DFT results

Nb2MnB2 (P4/mbm) by MACE-MPA-0 (machine-learned potential) => lowest zone-centre optic mode frequency (negative when imaginary) 140.5 cm-1
trigonal SnSi3C2Ge2 (P3m1) by MACE-MPA-0 (machine-learned potential) => lowest zone-centre optic mode frequency (negative when imaginary) 20.31 cm-1
trigonal Al2SeS (P-3m1), constrained to the Ga2SeS lattice by MACE-MPA-0+D3(BJ) (machine-learned potential) => lowest zone-centre optic mode frequency (negative when imaginary) 31.99 cm-1
rhombohedral Zn2PBr (R3m), constrained to the Zn2AsBr lattice by PBE+D3(BJ) => lowest zone-centre optic mode frequency (negative when imaginary) 47.55 cm-1
CuAu I, +1% (001) biaxial strain by rev-vdW-DF2 => lowest zone-centre optic mode frequency (negative when imaginary) 149.4 cm-1
orthorhombic SiGe (Ama2) by LDA => lowest zone-centre optic mode frequency (negative when imaginary) 72.08 cm-1
Ge2CO2, two-dimensional crystal, ε_biax = +1.5% in plane by GGA-PBEsol => lowest zone-centre optic mode frequency (negative when imaginary) 170.8 cm-1
hexagonal barium chloride, -0.5% axial strain in the [11-20] direction by GGA-PBEsol => lowest zone-centre optic mode frequency (negative when imaginary) 42.02 cm-1
wurtzite indium(III) antimonide (P63mc), +0.75% axial strain in the [1-100] direction by GGA-PBEsol => lowest zone-centre optic mode frequency (negative when imaginary) 28.05 cm-1
CdZn3O4 (Amm2) by GGA-PBEsol => lowest zone-centre optic mode frequency (negative when imaginary) 33.56 cm-1
trigonal Al4TeSe2S (P3m1) by PBE+D4 => lowest zone-centre optic mode frequency (negative when imaginary) 22.68 cm-1
trigonal selenium by MACE-MPA-0 (machine-learned potential) => lowest zone-centre optic mode frequency (negative when imaginary) 60.18 cm-1
cubic SnTi3 (Pm-3m), -0.75% axial strain in the [001] direction by GGA-PBE => lowest zone-centre optic mode frequency (negative when imaginary) 154.9 cm-1
trigonal ZnHgSSe (P3m1), +0.8% (0001) biaxial strain by GGA-PBEsol => lowest zone-centre optic mode frequency (negative when imaginary) 17.83 cm-1
wurtzite silicon carbide by PET-OMat-S (machine-learned potential) => lowest zone-centre optic mode frequency (negative when imaginary) 256.5 cm-1
rhombohedral GaYN2 (R-3m) by GGA-PBE => lowest zone-centre optic mode frequency (negative when imaginary) 79.10 cm-1, average high-frequency dielectric constant 9.143, n_avg (long-wavelength limit, mean over directions) 3.024